Calculated properties

Compound  Space group  System  Functional  Result
Mg5Al3  C2, no. 5  Cd atom occupying a Mg lattice site (CdMg) (site 3 of 3), 5% Cd substitution  LAK  D(E) averaged from about 0.4 eV below to about 0.4 eV above EF 0.380 states/eV per atom
TiVP2Te6  C2, no. 5  -  optB86b-vdW  D(E) averaged from about 0.4 eV below to about 0.4 eV above EF 0.606 states/eV per atom; near-EF spin polarization 17.09 %; largest atomic spin magnetic moment 1.944 μB